Simulation summary

polar orthorhombic (Pca21) Hf0.5Zr0.5O2 with Gd on 6.25% of the cation sites, Ti on 3.12% of the cation sites and compensating vacancies on 1.56% of the O sites, stress-free, one quasi-random Zr15Hf14Gd2TiO63 cell; HSE (remark: not checked against measurements); one third of the trace of the optical dielectric tensor 4.52
Ru(0001) with hcp-site O at one-quarter-monolayer coverage in a (2×2) arrangement, band of the symmetric C-H stretch of CH3 bonded to C (one mode per cell) at the reacting site after the step Pt(MeCp)Me3 → Pt(MeCp)Me2* + Me*, 1.0 nm² cell; rev-vdW-DF2 (remark: such values missed their lab check in r2SCAN+rVV10; the product may have lower forms); ω_harm 2938 1/cm
splitting of surface-bound CH3NH into surface-bound CH3N and one hydrogen adatom on the molybdenum/silicon-terminated (110) face of tetragonal MoSi2; harmonic transition-state theory on RPBE//rev-vdW-DF2; log10 k_fwd (s⁻¹) at 200 °C 3.0; log10 k_fwd (s⁻¹) at 300 °C 4.8; log10 k_fwd (s⁻¹) at 400 °C 6.1; log10 of the reverse rate constant in s⁻¹ at 300 °C, per site at unit coverages -0.1
amorphous HfO2 after 10.0 per nm² O-to-2 F replacements on the bare surface, recoil ejection of HfF from the surface, kick along the outward normal to the group HfF as a whole with ligands that it shared with its neighbours, which has 5 Hf-O, 2 Hf-F and 1 F-Hf bonds to the surface and whose Hf lies 3.97 Å below the highest atom, 1.19 nm² cell at 0 K, one trajectory after a recoil of 21.07 eV, the departing fragment being the kicked atoms with any ligands that hung on them, less any that have broken away; r²SCAN molecular dynamics (remark: may be off, as the trajectory didn't conserve energy well; a learned potential made the glass); maximum restoring force on the departing fragment 7.90 eV/Å; elevation gain of the outgoing fragment where the pull-back force peaks 0.76 Å
m-ZrO2, Ge–Sr complex (Ge_Zr–Sr_Zr), charge -1, spin 1/2, about C1 symmetry, nucleus: Sr with 7 O at 2.29 to 2.57 Å, part of the defect, 4.45 Å from the atom with the most spin; r²SCAN on HSE06 geometries (remark: this charge is never the stable one; the sign means little, as η is near 1); ⁸⁷Sr QCC (eQV_zz/h) -86.4 MHz
interstitial O at the Σ5 (310)[001] symmetric tilt grain boundary in bcc Mo, one O atom per 0.31 nm² of boundary, pulled along its normal at 0 K with the lateral lattice held, 52-site bicrystal 5.2 Å across at its narrowest with boundaries 13 Å apart, strain counted from the clean bicrystal's length, tension positive; GGA-PBEsol; normal stress at 0% elongation -3.4 GPa; normal stress at 3% elongation 9.0 GPa; normal stress at 6% elongation 16.5 GPa
HfZrO4 (space group Pc, no. 7), Ag at the Hf position, polar orthorhombic phase, Hf and Zr in alternate (001) planes, charge +1, spin 1, about C1 symmetry, nucleus: O with 2 Hf at 2.13 to 2.30 Å, 2 Zr at 2.15 to 2.30 Å and 1 O at 2.35 Å, 2.35 Å from the atom with the most spin; HSE (remark: a lower, rearranged state exists); principal component of A(¹⁷O) with the smallest absolute value -2.98 MHz; ¹⁷O principal hyperfine coupling constant (middle by magnitude) -3.15 MHz; oxygen-17 hyperfine interaction tensor eigenvalue farthest from zero -36.4 MHz; core-polarisation term of the isotropic ¹⁷O HFCC 9.37 MHz
amorphous oxide with a metal composition of In:Ga:Zn = 2:1:2, In atom (bonded to 5 O; 2.54 Å from the defect) at interstitial H (charge +1; as a hydroxyl; nearest metals Zn at 2.4 Å, Zn at 2.4 Å, In at 2.5 Å, In at 2.6 Å and Ga at 2.7 Å); LAK on r²SCAN geometries (remark: such values missed their lab check, which had only other elements; a learned potential made the glass); C_Q(¹¹⁵In) 212 MHz